First-principles data

| Crystal | Symmetry | System | Method | Remark | Result |
|---|---|---|---|---|---|
| rock salt GaN with Sr on 4.17% of the cation sites and Ge on 4.17% of the cation sites | - | stress-free, one quasi-random Ga44Sr2Ge2N48 cell | LDA | the same calculation in r2SCAN+rVV10 missed its lab check | energy relative to the wurtzite-type (B4) structure 811.6 meV per formula unit |
| amorphous indium gallium oxide with an atomic In:Ga ratio of 2:1 | - | O atom (bonded to 2 In and 2 Ga at 1.91 to 2.33 Å), quenched, defect-free, sample ID 8 | LAK on r2SCAN geometries | such values missed their lab check; a learned potential made the glass | ¹⁷O NMR quadrupolar coupling parameter C_Q 1.48 MHz |
| *Co(CO)$_4$ + *O → *Co(CO)$_3$ + *CO$_2$ on Co(0001) | - | - | harmonic transition-state theory on RPBE//rev-vdW-DF2 | a ligand is bound by another atom than usual; a lower path, on which other bonds change too, may exist; only an estimate, as no saddle converged | log10 of the forward reaction rate per site in s⁻¹ at unit coverages and 200 °C -7.8; log10 of the forward reaction rate per site in s⁻¹ at unit coverages and 300 °C -4.2; log10 of the forward reaction rate per site in s⁻¹ at unit coverages and 400 °C -1.6; log10 k$_b$ (s⁻¹ per site, unit coverages) at 300 °C -6.7 |
| amorphous indium gallium zinc oxide with an atomic ratio of In:Ga:Zn = 2:3:1 | - | O atom (bonded to 1 In and 2 Ga; 2.63 Å from the defect) at interstitial H (charge -1; as a hydroxyl; nearest metals Ga at 2.3 Å, Ga at 2.3 Å, Ga at 2.7 Å, In at 2.8 Å and In at 2.9 Å) | LAK on r2SCAN geometries | such values missed their lab check; a learned potential made the glass; metals trap two of the electrons, and in HSE06 such forms are almost never as stable as charge +1 | ¹⁷O NMR quadrupolar coupling parameter C_Q 5.33 MHz |
| amorphous In-Ga-Zn oxide (In:Ga:Zn = 1:2:1) | - | Ga atom (neighbours O at 1.85, 1.92 and 1.92 Å; H at 1.53 Å; nearest metal Ga at 2.94 Å; 1.53 Å from the defect) at interstitial H (charge -1; as H on metal; nearest metals Ga at 1.5 Å, Zn at 2.3 Å, Ga at 3.1 Å, Ga at 3.2 Å and Ga at 3.2 Å) | HSE06 ΔSCF on r2SCAN geometries | not checked against measurements; a learned potential made the glass; usually not the lowest form at this charge; without the cell's charged background, about 0.2 eV higher per unit of positive charge | ΔBE(Ga 2p) relative to the Ga mean in the defect-free film 0.25 eV |
| OH-terminated m-ZrO$_2$($\bar{1}$11) (4.5 bridging OH nm⁻²) | - | surface O atom (bonded to H and Zr, and to Si of the adsorbate; 0.2 Å above the adsorbate-free surface's top heavy atom) beside intact adsorbed SiH2Cl2, coverage 0.75 × 10¹⁴ cm⁻² | PBEsol ΔSCF on r2SCAN+rVV10 geometries | its lab check passed, but had no case like this; at best metastable, as a reacted form is lower; a bond of the surface opens | O 1s core-level binding energy (CLBE, from the surface's pre-adsorption vacuum level, aligned to one measured peak) 536.95 eV; ΔE$_B$(O 1s) relative to the substrate line 2.12 eV |
| MgZnO2 | Pmc21 | Re on Zn's site, an ordered alloy | DD-RSH-CAM | - | highest thermodynamically stable charge state 4 e |
| Ga-Sb bond breaking by HF(aq) in GaSb modeled as a Ga(OH)$_2$(H$_2$O)-SbH$_2$ cluster | - | with 3 extra explicit water molecules and 1 M etchant, route where the new group first attaches to the metal | r2SCAN-D4/SMD//B3LYP-D4 | this method missed its lab check; includes the metal's uptake of water; the metal may hold too few waters | Gibbs energy of the second intermediate relative to the separated reactants (with the bond broken and a new group other than water on the metal, 25 °C) 47.1 kJ/mol; G$_{rel}$ of the 3rd TS (H transfer, T = 25 °C, zero at separated reactants) 53.0 kJ mol⁻¹ |
| cubic C1 Ta1 | Fm$\bar{3}$m | interstitial vanadium diffusion | PBEsol on r2SCAN geometries | not checked against measurements | migration barrier in all three dimensions 0.87 eV; transition-state solution energy of V, highest saddle, vs. elemental bulk V 8.67 eV |
| F-43m BAs host with germanium incorporated at 1.56% of the boron lattice positions (5.7×10²⁰ cm⁻³) | - | periodic arrangement of neutral dopant atoms, cell size and shape as in the undoped r2SCAN bulk | r2SCAN | the same calculation in HSE06 missed its lab check | Δm*$_{opt}$/m*$_{opt}$ due to SOC (rigid-band undoped host, same electron count) 0.0 % |
| reaction Mo(CH2CHCH2)Cp(CO)2* → Mo(CH2CCH2)Cp(CO)2* + H* on Mo(321) precovered with 10.8 NH per nm² | - | simulation cell of 1.67 nm² in the surface plane | harmonic transition-state theory on optB88-vdW//rev-vdW-DF2 | the same calculation in rev-vdW-DF2 missed its lab check on clean surfaces' barriers; an adsorbed state may be short-lived; it may split as it lands; may be too fast, as any rise to the separated fragments isn't counted | log10 k$_{fwd}$ (s⁻¹) at 200 °C 1.4; log10 k$_{fwd}$ (s⁻¹) at 300 °C 3.3; log10 k$_{fwd}$ (s⁻¹) at 400 °C 4.7 |
| bare anatase TiO2(101) | - | surface Ti atom (bonded to 5 O, and to O of the adsorbate; 0.7 Å below the adsorbate-free surface's top heavy atom) beside intact adsorbed acetone, coverage 0.86 per nm² | r2SCAN on r2SCAN+rVV10 geometries | - | ground-state Bader charge of Ti 2.31 e; atoms-in-molecules (AIM) charge on Ti with the core vacancy present and its charge counted 2.11 e |
| gaseous Ti(NH2)Br3 | - | - | ωB97X-D3(BJ) | - | electric dipole moment 3.05 D |
| interstitial-mechanism diffusion of B along the Σ3 (111)/[1$\bar{1}$0] symmetric tilt grain boundary of RhAl (CsCl type) | - | - | r2SCAN | not checked against measurements | E$_m$ along [1$\bar{1}$0] 1.53 eV; E$_m$ along [11$\bar{2}$] 1.53 eV; minimum migration barrier over directions, relative to the bulk value 0.88 eV; migration barrier in the easiest direction minus the bulk's, plus the segregation energy -2.36 eV |
| amorphous gallium zinc oxide (Ga:Zn = 1:2 in atomic ratio) with interstitial oxygen | - | charge -2, as an oxide ion, with O bonded to Ga at 1.92 Å, Ga at 2.02 Å, Zn at 2.02 Å, Ga at 2.10 Å | r2SCAN | a learned potential made the glass | highest harmonic LVM wavenumber of the defect in a rigid host 540 cm-1; Bader partial charge on that oxygen -1.34 e |
| CH$_2$CCH$_2$ adsorbed on Si-terminated IrSi(011) (axes b < a < c) precovered with 15.3 Si per nm² | - | simulation cell of 1.57 nm² in the surface plane | r2SCAN+rVV10//rev-vdW-DF2 | the same calculation in rev-vdW-DF2 missed its lab check on clean surfaces; the surface itself rearranges; the layer is metastable | adsorption energy E$_{ads}$ (negative = bound) -2.97 eV; weakening of adsorption relative to the clean surface (positive if weaker) -0.64 eV |